Simulation summary

Calculations on BaCu₂GeSn [I4mm] (ε_biax = +2.4% in the (001) plane) with mBEEF yield an electronic density of states near the Fermi level (within about 0.2 eV) of 0.414 states/eV per atom.
Calculations on Co₃Ir [Pm3̄m] (keeping the IrPd₃ lattice) with DFT (LDA) (remark: doubtful) yield an electronic density of states near the Fermi level (within about 0.2 eV) of 1.551 states/eV per atom.
With DFT-HSE06, we obtain for CuNiPdSi₃Y₃ [P6̄] (ε_biax = +2.4% in the (0001) plane) an electronic density of states near the Fermi level (within about 0.2 eV) of 0.224 states/eV per atom, a total energy per atom referenced to zero strain of 10.23 meV/atom and a half-trace of the in-plane stress tensor (compression negative) of 3.806 GPa.
Calculations on W₃Zr [Immm] with MS0 yield an electronic density of states near the Fermi level (within about 0.2 eV) of 0.650 states/eV per atom and a ⟨v_F⟩ of 5.317 10⁵ m/s.
With DFT-r2SCAN, we obtain for Nb3WSe6 [R3] (remark: doubtful: the average over energy may be far from the value at the Fermi level itself, and can even change the other way) an electronic density of states near the Fermi level (within about 0.2 eV) of 0.671 states/eV per atom.
With DFT-PBEsol, we obtain for Ir₂MnSn₄ [R3̄m] (remark: not the ground state) an electronic density of states near the Fermi level (within about 0.2 eV) of 0.664 states/eV per atom, a spin polarisation of the electronic states near the Fermi level of -35.24 %, an elastic modulus C11 of 150.8 GPa, an elastic modulus C12 of 121.2 GPa, an elastic modulus C13 of 116.9 GPa and an elastic modulus C33 of 128.4 GPa.
Calculations on Ga₂IrSc₅ [I4/mmm] (keeping the Ti₅IrGa₂ lattice) with r2SCAN+SOC yield an electronic density of states near the Fermi level (within about 0.2 eV) of 0.759 states/eV per atom.
With MS-B86bl, we obtain for NbWMo4 [Cmmm] an electronic density of states near the Fermi level (within about 0.2 eV) of 0.487 states/eV per atom.
With rev-vdW-DF2, we obtain for Se₅TeTi₃ [R3] an electronic density of states near the Fermi level (within about 0.2 eV) of 0.393 states/eV per atom.
Calculations on Al₄CeGa₂Ir [P4/mmm] with DFT-r2SCAN (remark: doubtful: a missing or small moment may come from starting with too little spin, or none) yield an electronic density of states near the Fermi level (within about 0.2 eV) of 0.708 states/eV per atom.
With WC, we obtain for LaLuMg₂ [Fm3̄m] an electronic density of states near the Fermi level (within about 0.2 eV) of 1.030 states/eV per atom and a ⟨v_F⟩ of 3.219 10⁵ m/s.
Calculations on AlRhU [P6̄2m] (under uniaxial strain of +2.25% in the [0001] direction) with DFT-PBEsol yield an electronic density of states near the Fermi level (within about 0.2 eV) of 1.660 states/eV per atom, a spin polarisation of the electronic states near the Fermi level of 50.03 %, a largest single-site spin moment (m_max) of 1.592 Bohr magnetons, a total energy per atom referenced to zero strain of 3.261 meV/atom and a uniaxial stress (+ tensile, − compressive) of 2.702 GPa. Experiment gives unstrained AlRhU (ZrNiAl type, P-62m) an ordered moment of 0.94 μB (for U, polarized neutron diffraction).